DFT results

formula & symmetry & case & method & remark & result \\
\hline
hydroxylated monoclinic HfO2(-111), with 2.3 terminal OH, 2.3 bridging OH and 2.3 H2O per nm² & - & surface Hf atom (bonded to 7 O; 2.0 Å below the adsorbate-free surface's top heavy atom) beside reacted HF (split into F (on Hf) and H (on O)), coverage 0.76 per nm² & r²SCAN on r²SCAN+rVV10 geometries & other products may be lower & ground-state QTAIM charge of Hf 2.68 e; final-state partial charge on Hf from Bader analysis, including the charge of the core hole 2.83 e \\
zircon-type HfSiO$_4$ & - & oxygen divacancy, charge -2, atom: Hf with 5 O at 2.12 to 2.51 Å and 2 Si at 2.65 to 2.75 Å, 1.6 Å from the defect & r²SCAN & the vacancy's electrons may be shared out unevenly & Hf Bader charge q (ground state) 2.02 e; Bader charge difference Δq of Hf (defective minus pristine crystal) -0.72 e \\
an extra Hf atom in amorphous Ru50Ti50 & - & relaxed from the largest voids, mean over sites & r²SCAN & a learned potential made the glass & net Bader charge on Hf in the relaxed resting position 1.24 e; volume enclosed by the zero-flux surfaces around Hf at its equilibrium site 14.5 Å³; magnetic moment of Hf at its equilibrium site 0 μB; distance from Hf to its nearest neighbor at rest 2.61 Å \\
HfZrO4 & Pc & Al on Zr's site next to Y on Zr's site, polar orthorhombic phase, Hf and Zr in alternate (001) planes, charge 0 & r²SCAN & - & net Bader charge of one hafnium atom located 5.3 Å from the centre of the defect 2.65 e; net Bader charge of one zirconium atom located 5.4 Å from the centre of the defect 2.67 e \\
OsAl & Pm$\bar{3}$m & Hf diffusing by the vacancy mechanism, on the Al sublattice, in a pair with one Al vacancy & r²SCAN & in the lowest pair an atom of Os has filled the Al vacancy and left its own site empty & QTAIM charge of Hf in the ground-state configuration 1.67 e; local magnetic moment on Hf in the most stable configuration 0 μB; defect relaxation volume in the ground state 6.2 Å³; nearest hafnium-osmium separation in the lowest-energy state 2.67 Å; nearest hafnium-aluminum separation in the lowest-energy state 2.94 Å \\
clean Cu(111) & - & Hf atom (bonded to 4 O, and to 2 Cu of the surface) of intact adsorbed Hf(OtBu)4, 0.67 nm⁻² coverage & r²SCAN on r²SCAN+rVV10 geometries & - & ground-state QTAIM charge of Hf 2.47 e; final-state partial charge on Hf from Bader analysis, including the charge of the core hole 2.36 e; core-hole-induced increase in the adsorbate's Bader electron count (overestimates CT) 0.84 \\
amorphous HfO2 between W(110) electrodes with 6.2 more O per nm² & - & Hf atom (bonded to 6 O at 2.05 to 2.42 Å and 1 N at 2.10 Å; bonded to the added N; 3.0 Å into the amorphous HfO2 from the electrode's outer plane) at N on O's site (1.3 Å outside the electrode's outer plane) in a stack & r²SCAN & one small model of the interface; the stack has a lower, rebuilt form & ground-state QTAIM charge of Hf 2.57 e; number of electrons gained by the core-ionized atom in bands within ~1 eV of E$_F$ 0.57 \\
AlN & - & Hf-for-Al substitution adjacent to a Zn-for-Al substitution, charge 0, atom: Hf with 4 N at 2.00 to 2.04 Å, part of the defect & r²SCAN & - & Hf Bader charge q (ground state) 2.24 e \\